Calculated properties

We ran DFT (r2SCAN) on Ti3O5 (C2/m) and found that its density is 4.28 g/cc, its ΔE vs. competing phases is 4 meV per atom and its density of states at the Fermi level is 0.25 per eV per atom. Experiment gives it a density of 4.24 g/cm³ (monoclinic, X-ray density).

When monoclinic lanthanum diarsenide (P2$_{1}$/c) is calculated with r2SCAN+rVV10, the density is 6.37 g/cc, the ΔE vs. competing phases is -30 meV per atom and the E$_{coh}$ per atom is 4.70 eV/atom. As measured, LaAs2 (high-temperature LaAs2 type (above 750 C), C2/c) has a density of 6.389 g/cm³ (B2/b setting, gamma = 135.16 deg, X-ray diffraction).

We ran DFT (r2SCAN) on hexagonal AlGaMo$_{4}$C$_{2}$ (P$\bar{6}$m2) and found that its density is 7.92 g/cc, its ΔE vs. competing phases is 58 meV per atom, its E$_{coh}$ per atom is 5.67 eV/atom and its density of states at the Fermi level is 0.54 per eV per atom.

When cubic In$_{2}$Y$_{6}$O (Fm$\bar{3}$m) is calculated with r2SCAN+rVV10, the density is 5.75 g/cc, the ΔE vs. competing phases is 51 meV per atom, the E$_{coh}$ per atom is 4.81 eV/atom and the density of states at the Fermi level is 0.58 per eV per atom.

When monoclinic ZrCrTe$_{4}$ (P2/m) is calculated with r2SCAN+rVV10, the density is 6.33 g/cc, the ΔE vs. competing phases is 51 meV per atom, the E$_{coh}$ per atom is 3.97 eV/atom and the density of states at the Fermi level is 0.38 per eV per atom.

We ran DFT (r2SCAN) on tetragonal Al$_{3}$Fe$_{4}$ (I4/mmm) and found that its density is 5.67 g/cc, its ΔE vs. competing phases is 38 meV per atom, its E$_{coh}$ per atom is 4.40 eV/atom and its density of states at the Fermi level is 0.33 per eV per atom.

We ran DFT (r2SCAN) on orthorhombic Ti$_{2}$GdNaO$_{6}$ (Pmn2$_{1}$) and found that its density is 5.55 g/cc, its ΔE vs. competing phases is 26 meV per atom and its E$_{coh}$ per atom is 6.44 eV/atom.

When trigonal barium manganese niobate (P$\bar{3}$m1) is calculated with DFT (r2SCAN), the density is 6.29 g/cc, the ΔE vs. competing phases is -46 meV per atom and the E$_{coh}$ per atom is 6.26 eV/atom. Experiment gives it a density of 6.337 g/cm³ (perovskite, theoretical density from lattice constants).

We ran DFT (r2SCAN) on orthorhombic GaSrP (Cmcm) and found that its density is 4.22 g/cc, its ΔE vs. competing phases is 60 meV per atom, its E$_{coh}$ per atom is 3.57 eV/atom and its density of states at the Fermi level is 0.05 per eV per atom.

We ran r2SCAN+rVV10 on rhombohedral NdBa$_{2}$SbO$_{6}$ (R$\bar{3}$) and found that its density is 6.75 g/cc and its ΔE vs. competing phases is -95 meV per atom.

We ran DFT (r2SCAN) on tetragonal Hg$_{2}$AcO (P4/nmm) and found that its density is 11.18 g/cc, its ΔE vs. competing phases is 38 meV per atom, its E$_{coh}$ per atom is 3.54 eV/atom and its density of states at the Fermi level is 0.30 per eV per atom.

When tetragonal SnHg$_{2}$GeAs$_{4}$ (I$\bar{4}$) is calculated with r2SCAN+rVV10, the density is 6.98 g/cc, the ΔE vs. competing phases is 38 meV per atom, the E$_{coh}$ per atom is 2.67 eV/atom and the density of states at the Fermi level is 0.00 per eV per atom.

When orthorhombic ScSbS$_{3}$ (Pnma) is calculated with DFT (r2SCAN), the density is 3.69 g/cc, the ΔE vs. competing phases is 1 meV per atom and the E$_{coh}$ per atom is 4.34 eV/atom.

When hexagonal Pb$_{3}$La$_{5}$As (P6$_{3}$/mcm) is calculated with DFT (r2SCAN), the density is 7.68 g/cc, the ΔE vs. competing phases is 16 meV per atom, the E$_{coh}$ per atom is 4.49 eV/atom and the density of states at the Fermi level is 0.15 per eV per atom.

We ran DFT (r2SCAN) on monoclinic Ag$_{2}$GeS$_{3}$ (Cc) and found that its density is 4.89 g/cc, its ΔE vs. competing phases is -6 meV per atom and its E$_{coh}$ per atom is 3.38 eV/atom. Experiment gives Ag2GeS3 (orthorhombic, Cmc21) a density of 4.828 g/cm³ (calculated from lattice parameters, X-ray).

When trigonal Gd$_{3}$As$_{2}$Te (P$\bar{3}$m1) is calculated with DFT (r2SCAN), the density is 7.68 g/cc, the ΔE vs. competing phases is -9 meV per atom, the E$_{coh}$ per atom is 5.09 eV/atom and the density of states at the Fermi level is 0.28 per eV per atom.

When rhombohedral BeZn$_{3}$S$_{4}$ (R3m) is calculated with DFT (r2SCAN), the density is 3.78 g/cc, the ΔE vs. competing phases is 36 meV per atom and the E$_{coh}$ per atom is 3.50 eV/atom.

When GaNaGe$_{2}$O$_{6}$ pyroxene is calculated with DFT (r2SCAN), the density is 4.87 g/cc, the ΔE vs. competing phases is -6 meV per atom and the E$_{coh}$ per atom is 4.82 eV/atom.

We ran DFT (LDA) on tetragonal Ta$_{4}$N$_{5}$ (I4/m) and found that its density is 13.55 g/cc, its ΔE vs. competing phases is 32 meV per atom and its density of states at the Fermi level is 0.17 per eV per atom.

When tetragonal Hg$_{2}$AgBS$_{4}$ (I$\bar{4}$) is calculated with DFT (r2SCAN), the density is 6.45 g/cc, the ΔE vs. competing phases is 49 meV per atom and the E$_{coh}$ per atom is 2.98 eV/atom.

When monoclinic thorium titanate (C2/m) is calculated with DFT (r2SCAN), the density is 6.07 g/cc and the E$_{coh}$ per atom is 7.21 eV/atom. When it is measured, the density is 6.08 g/cm³ (synthetic, solid-state reaction at 1610 C, X-ray diffraction).

We ran DFT (r2SCAN) on rhombohedral Sn$_{4}$Pd$_{2}$Ni (R$\bar{3}$m) and found that its density is 8.76 g/cc, its ΔE vs. competing phases is 34 meV per atom, its E$_{coh}$ per atom is 4.01 eV/atom and its density of states at the Fermi level is 0.34 per eV per atom.

We ran DFT (r2SCAN) on double perovskite ReDyBa$_{2}$O$_{6}$ and found that its density is 8.12 g/cc, its ΔE vs. competing phases is -27 meV per atom and its density of states at the Fermi level is 0.41 per eV per atom.

We ran DFT (r2SCAN) on orthorhombic RhPrGe (Pnma) and found that its density is 8.62 g/cc, its ΔE vs. competing phases is 28 meV per atom and its density of states at the Fermi level is 0.68 per eV per atom.